r2SCANh predicts that rhombohedral HgPb3Te4 [No. 160] has a calculated minimum direct band gap of 1.292 eV.
HSE predicts that alpha-Ti (+1.5% (10-10) biaxial strain) has an average DOS within approximately ±0.2 eV of the Fermi level of 0.572 states/eV per atom and a mean Fermi velocity ⟨vF⟩ of 4.127 10⁵ m/s.
In the lab, BP (F-43m) shows an electronic permittivity of 8.6 (zincblende) and a refractive index of 3. r2SCAN+D3(BJ)-ATM predicts that zinc-blende BP [No. 216] has an orientationally averaged electronic relative permittivity εr,∞ of 8.736, a directionally averaged long-wavelength refractive index of 2.956 and a birefringence Δn (ne − no) of 0.000.
PET-MAD-S 1.6 (machine-learned potential) gives AuSnSb2 [Cmmm] (remark: without LO-TO splitting) a highest-frequency Γ mode without LO–TO splitting of 133 cm⁻¹.
WC predicts that hexagonal GaPtSr [No. 187] has a ΔHf of -0.79 eV/atom.
PET-OMAD-S (machine-learned potential) predicts that RuRhPtAl3 [Amm2] has a frequency of the lowest Γ-point optical mode (negative values denote imaginary frequencies) of 112.2 cm⁻¹.
DFT-LDA predicts that FrRbLuInI6 [F-43m] (remark: doubtful: it includes the strain energy of another functional's geometry) has an enthalpy of mixing ΔH_mix from the Fm-3m end members Fr2LuInI6 and Rb2LuInI6 of -0.024 meV/atom.
vdW-DF-cx predicts that cubic TiCaF6 [No. 225] has a calculated bandgap energy of 4.85 eV.